Relaxed structures from a DFT study of the reaction Si-O + NH3 → Si-NH2 + H-O of one molecule with one Si-O bond in amorphous Hf2Si2O5N2

They can include metastable forms, forms that only their symmetry keeps from distorting, and reference structures, such as a clean host or a free molecule. Many lattices were held, and may come from another functional. Learned potentials proposed many of the starting structures, and made any amorphous part.

A cell of the film with the gas or its products, at a minimum along the reaction's path (3 H, 20 Hf, 21 N, 50 O and 20 Si atoms), relaxed in r2SCAN+rVV10:
114
Lattice="10.8604 -0.0117 -0.0561 -0.0153 11.3344 -0.1012 -0.0542 -0.1021 10.9051" pbc="T T T"
Hf 5.608 2.911 0.102
O 7.466 9.74 0.076
Si 5.938 10.577 0.095
N 9.387 4.785 0.227
O 3.45 3.314 0.258
O 0.909 6.261 0.299
O 7.499 6.953 0.521
Hf 9.428 10.99 0.456
Si 10.817 7.473 0.831
Hf 10.555 3.223 0.952
Hf 5.56 5.989 1.07
Si 8.581 5.841 1.21
O 10.016 1.231 1.486
O 7.173 2.612 1.51
O 1.177 8.396 1.48
H 1.647 5.092 1.555
O 1.434 2.332 1.764
O 3.557 6.415 1.838
N 5.683 10.362 1.755
O 4.432 1.3 1.934
N 5.141 4.111 1.987
N 9.721 6.894 2.022
N 0.873 4.755 2.114
O 9.146 9.84 2.085
Hf 7.212 9.156 2.21
Hf 3.316 2.905 2.291
O 7.516 5.149 2.266
H 0.296 5.568 2.325
Si 6.669 3.707 2.574
O 3.163 10.224 2.581
Si 4.461 11.182 2.579
O 6.19 7.432 2.813
O 9.992 3.326 2.975
H 1.255 4.419 2.994
O 0.567 10.716 3.225
Hf 1.735 9.057 3.298
Hf 0.555 1.367 3.381
Si 3.229 6.003 3.429
O 2.981 4.429 3.601
Si 9.792 7.177 3.72
O 2.618 1.514 3.892
O 1.994 6.975 3.87
O 7.297 10.3 3.852
O 8.285 7.9 4.015
Hf 9.475 10.204 4.139
O 6.614 3.515 4.19
O 4.763 0.194 4.323
Si 6.804 7.219 4.333
N 10.749 8.443 4.318
Si 10.198 4.106 4.4
O 4.447 6.43 4.443
N 9.852 0.88 4.585
N 10.255 5.785 4.556
O 0.751 3.293 4.91
O 7.25 5.843 4.986
O 3.411 8.844 5.033
Si 3.5 1.055 5.28
N 8.975 3.532 5.412
Si 7.424 4.283 5.401
O 5.965 8.181 5.382
O 7.35 1.401 5.592
Si 8.917 1.819 5.578
Si 4.408 7.61 5.582
Hf 6.416 11.03 5.688
O 2.447 11.208 5.731
O 3.249 2.669 5.933
Hf 0.804 6.921 5.878
O 8.455 10.213 5.949
Si 1.843 3.584 6.15
N 2.049 5.271 6.284
Si 2.755 9.709 6.377
O 4.792 1.026 6.493
N 1.442 8.705 6.761
N 6.88 4.105 6.975
N 4.039 7.027 7.105
O 9.548 1.502 7.156
Hf 5.25 2.858 7.371
N 4.086 9.867 7.397
N 1.223 2.971 7.626
Si 3.112 5.706 7.565
O 3.997 4.328 7.826
O -0.047 6.716 7.785
Hf 8.874 10.774 7.751
N 6.846 0.059 7.913
Si 10.575 2.467 8.08
O 0.168 10.695 8.088
O 9.543 3.734 8.392
Si 7.84 4.102 8.404
O 6.527 8.147 8.415
O 9.118 8.943 8.375
Hf 0.386 8.594 8.572
Hf 4.647 8.305 8.738
Hf 4.325 0.049 8.878
O 8.236 5.674 8.856
O 4.328 2.204 9.022
N 7.008 2.759 9.124
N 2.387 5.645 9.157
Si 7.144 1.061 9.275
O 2.392 0.426 9.391
Hf 2.572 3.531 9.365
Si 0.831 0.162 9.465
O -0.012 1.574 9.496
Hf 10.554 5.443 9.518
Hf 8.008 7.593 9.518
O 2.16 8.432 9.564
O 8.609 0.44 9.786
N 4.67 9.866 10.046
O 0.767 3.795 10.281
N 10.021 7.604 10.251
N 6.002 0.722 10.472
O 5.864 4.711 10.462
O 4.623 7.084 10.506
O 0.254 10.524 10.562
Hf 2.636 6.996 10.773

A cell of the film after the reaction (3 H, 20 Hf, 21 N, 50 O and 20 Si atoms), relaxed in r2SCAN+rVV10:
114
Lattice="10.8604 -0.0117 -0.0561 -0.0153 11.3344 -0.1012 -0.0542 -0.1021 10.9051" pbc="T T T"
Hf 5.539 2.948 0.001
O 7.445 9.791 0.016
Si 5.909 10.598 0.045
N 9.344 4.851 0.131
O 3.44 3.354 0.226
Hf 9.288 11.07 0.419
O 7.459 7.032 0.452
O 0.985 6.005 0.678
Hf 10.434 3.241 0.824
Si 10.841 7.293 0.867
Hf 5.514 6.053 0.996
Si 8.548 5.897 1.131
O 9.861 1.355 1.436
O 7.106 2.669 1.384
O 1.138 8.384 1.372
O 4.245 1.193 1.726
O 1.332 2.605 1.73
N 5.701 10.383 1.703
O 3.597 6.687 1.797
N 5.074 4.199 1.968
N 9.624 6.95 1.996
O 9.076 9.896 2.026
O 7.459 5.212 2.148
Hf 7.186 9.152 2.162
Hf 3.333 2.875 2.293
Si 6.642 3.786 2.439
H 1.654 4.921 2.378
O 3.141 10.177 2.45
Si 4.426 11.149 2.484
O 10.13 3.715 2.804
O 6.135 7.442 2.799
O 0.46 10.817 3.004
N 2.371 4.742 3.097
Hf 1.623 9.19 3.155
Hf 0.488 1.452 3.259
Si 3.122 6.273 3.302
Si 9.747 7.265 3.68
O 2.42 1.525 3.794
O 1.937 7.228 3.84
O 7.268 10.315 3.806
H 1.858 4.459 3.932
O 6.748 3.522 4.033
O 8.231 7.947 3.995
Hf 9.423 10.293 4.069
O 4.738 0.112 4.201
O 4.397 2.603 4.159
H 5.363 2.73 4.211
N 10.677 8.567 4.249
Si 10.208 4.262 4.336
Si 6.777 7.235 4.303
O 4.276 6.378 4.445
N 9.871 0.967 4.527
N 10.242 5.921 4.56
O 0.698 3.387 4.898
O 7.232 5.837 4.889
Si 3.552 1.274 5.084
O 3.454 8.897 5.056
N 8.996 3.6 5.325
Si 7.428 4.296 5.32
O 7.375 1.451 5.448
O 5.913 8.085 5.399
Si 8.928 1.888 5.517
Si 4.333 7.593 5.583
Hf 6.378 11.135 5.58
O 2.544 -0.023 5.7
Hf 0.783 7.06 5.822
O 8.467 10.255 5.891
O 3.008 2.651 6.1
Si 1.681 3.617 6.235
N 1.954 5.309 6.25
O 4.837 1.175 6.312
Si 2.745 9.843 6.3
N 1.396 8.848 6.703
N 6.794 4.081 6.853
O 9.47 1.544 7.12
N 3.915 7.06 7.117
Hf 5.098 2.925 7.309
N 3.966 9.97 7.462
Si 2.955 5.755 7.576
O 10.783 6.785 7.638
N 1.033 3.084 7.7
Hf 8.825 10.796 7.7
N 6.827 0.085 7.792
O 3.869 4.409 7.904
Si 10.412 2.513 8.107
O 0.123 10.77 8.11
Si 7.707 4.142 8.327
O 9.396 3.782 8.381
O 9.122 8.989 8.439
O 6.451 8.183 8.496
Hf 0.397 8.637 8.531
O 8.053 5.72 8.73
Hf 4.537 8.357 8.74
Hf 4.14 0.077 8.982
O 4.223 2.215 8.963
N 6.867 2.787 9.029
N 2.127 5.669 9.147
Si 7.039 1.081 9.158
Hf 2.498 3.519 9.372
Hf 10.644 5.453 9.439
Hf 8.007 7.587 9.437
Si 0.696 0.237 9.514
O 2.244 0.583 9.527
O 10.665 1.616 9.481
O 2.16 8.457 9.519
O 8.495 0.486 9.718
N 4.573 9.874 10.097
N 10.187 7.412 10.197
O 0.711 3.766 10.274
N 5.917 0.735 10.377
O 5.855 4.745 10.421
O 4.464 7.004 10.392
O 0.13 10.579 10.595
Hf 2.508 7.007 10.789
